Simulation summary

When gaseous Pt(CO)2(NCMe)⁺ (doublet, cation of: (acetonitrile)dicarbonylplatinum) is calculated with ωB97X-D3(BJ), the distance from the Pt centre to the nearest ligand C atom is 1.921 Å, the longest Pt–C distance from the central atom to a ligand is 1.995 Å, the Pt–N distance is 2.056 Å, the carbon–platinum–carbon angle is 97 deg, the minimum bond angle θ(C–Pt–N) is 99 deg and the widest C–Pt–N angle is 163 deg. When gaseous Pt(C2H4)(CO)2⁺ (doublet, cation of: dicarbonyl(ethylene)platinum) is calculated with ωB97X-D3(BJ), the distance from the Pt centre to the nearest ligand C atom is 1.968 Å, the longest Pt–C distance from the central atom to a ligand is 2.271 Å, the carbon–platinum–carbon angle is 97 deg, the smallest C-Pt-C2H4 angle is 104 degrees and the largest C-Pt-C2H4 angle is 159 degrees. When gaseous Pt(cod) (name: (1,5-cyclooctadiene)platinum) is calculated with ωB97X-D3(BJ), the distance from the Pt centre to the nearest ligand C atom is 2.035 Å and the longest Pt–C distance from the central atom to a ligand is 4.409 Å. We ran ωB97X-D3(BJ) on gaseous Pt(MeCp)Me2 (name: dimethyl(methylcyclopentadienyl)platinum) and found that its distance from the Pt centre to the nearest ligand C atom is 2.046 Å, its longest Pt–C distance from the central atom to a ligand is 2.325 Å, its carbon–platinum–carbon angle is 86 deg and its C-Pt-MeCp angle is 137 degrees. When gaseous Pt(CO)2(SMe2)⁺ (doublet, cation of: dicarbonyl(dimethyl sulfide)platinum) is calculated with ωB97X-D3(BJ), the distance from the Pt centre to the nearest ligand C atom is 1.955 Å, the longest Pt–C distance from the central atom to a ligand is 1.980 Å, the Pt–S distance is 2.381 Å, the carbon–platinum–carbon angle is 166 deg, the minimum bond angle θ(C–Pt–S) is 95 deg and the widest C–Pt–S angle is 99 deg. When gaseous PtMe(cod)⁺ (singlet, cation of: (1,5-cyclooctadiene)(methyl)platinum) is calculated with ωB97X-D3(BJ), the distance from the Pt centre to the nearest ligand C atom is 2.011 Å, the longest Pt–C distance from the central atom to a ligand is 2.331 Å and the C-Pt-cod angle is 141 degrees. When gaseous Pt(cod)⁻ (doublet, anion of: (1,5-cyclooctadiene)platinum) is calculated with ωB97X-D3(BJ), the distance from the Pt centre to the nearest ligand C atom is 2.060 Å and the longest Pt–C distance from the central atom to a ligand is 4.397 Å. We ran ωB97X-D3(BJ) on gaseous Pt(CO)2(CNMe) (name: dicarbonyl(methyl isocyanide)platinum) and found that its distance from the Pt centre to the nearest ligand C atom is 1.924 Å, its longest Pt–C distance from the central atom to a ligand is 2.008 Å, its smallest carbon–platinum–carbon angle is 119 deg and its ∠(C–Pt–C)_max is 123 deg.